Computed values

NbCoIrZn (F4̄3m), recoil-free γ-ray resonance absorption by iridium-193 | r2SCAN | isomer shift against Ir metal (Ir) 1.14 mm/s | quadrupole splitting (Ir) -0.15 mm/s | field gradient Vzz (Ir) -0.97 ×10²¹ V/m² | field gradient's asymmetry (Ir) 0.00
La₄NiIr (C2/m), recoil-free γ-ray resonance absorption by iridium-193 | r2SCAN | isomer shift against Ir metal (Ir) 3.75 mm/s | quadrupole splitting (Ir) -1.39 mm/s | field gradient Vzz (Ir) -8.86 ×10²¹ V/m² | field gradient's asymmetry (Ir) 0.34
BaSr3Ir (Cmc21), 193Ir Mössbauer spectrum | r2SCAN+rVV10 | isomer shift against Ir metal (Ir) 2.96 mm/s | quadrupole splitting (Ir) 1.88 mm/s | field gradient Vzz (Ir) 12.1 ×10²¹ V/m² | field gradient's asymmetry (Ir) 0.20
Ca₄IrAg (C2/c), recoil-free γ-ray resonance absorption by iridium-193 | r2SCAN | isomer shift against Ir metal (Ir) 1.74 mm/s | quadrupole splitting (Ir) -4.70 mm/s | field gradient Vzz (Ir) -30.4 ×10²¹ V/m² | field gradient's asymmetry (Ir) 0.10
PrIr3B2 (P6/mmm), 193Ir Mössbauer spectrum | r2SCAN | isomer shift against Ir metal (Ir) -0.03 mm/s | quadrupole splitting (Ir) 1.75 mm/s | field gradient Vzz (Ir) 11.1 ×10²¹ V/m² | field gradient's asymmetry (Ir) 0.41